First-principles data

InGa2Al3Sb6 (P3m1) / DFT (LDA) (remark: doubtful: it includes the strain energy of another functional's geometry) / ΔEf: -0.10 eV atom⁻¹
Sc3HfZr2P6 (C2/m) / DFT-HSE06 / ΔEf: -1.62 eV atom⁻¹
Nb11Cu (Immm) / SevenNet-0 (machine-learned potential) / ΔEf: 0.05 eV atom⁻¹
BaBeAsH (P3m1) / DFT-HSE06 / ΔEf: -0.80 eV atom⁻¹
PbZn3SSe3 (Cm) / DFT-r2SCAN / ΔEf: -0.71 eV atom⁻¹
Cu3GaS4 (I-42m) / MS-B86bl / ΔEf: -0.28 eV atom⁻¹
CrNi3Zn2 (P4/mmm) / AM05 / ΔEf: -0.16 eV atom⁻¹
Ca2PdZn3 (R-3m) / DFT-r2SCAN / ΔEf: -0.44 eV atom⁻¹
ordered Hf0.75Zr0.25O2 (I-42m) / DFT (LDA) (remark: doubtful: it includes the strain energy of another functional's geometry) / ΔEf: -3.86 eV atom⁻¹
LaAgPt2Zn2 (Cccm) / r²SCAN+SOC / ΔEf: -0.67 eV atom⁻¹
Rh2NiSb (I4/mmm) / DFT-PBEsol / ΔEf: -0.25 eV atom⁻¹
antiperovskite Sc3InN / DFT-PBEsol / ΔEf: -1.23 eV atom⁻¹
KScPo2 (P63/mmc) / vdW-DF-C09 / ΔEf: -1.07 eV atom⁻¹
Hg4STe3 (Amm2) / DFT-PBEsol / ΔEf: -0.13 eV atom⁻¹
Ta4Zr2C3 (P31m) / DFT-r2SCAN / ΔEf: -0.68 eV atom⁻¹
BeZnSn2As4 (I-42m) / DFT-HSE06 / ΔEf: -0.26 eV atom⁻¹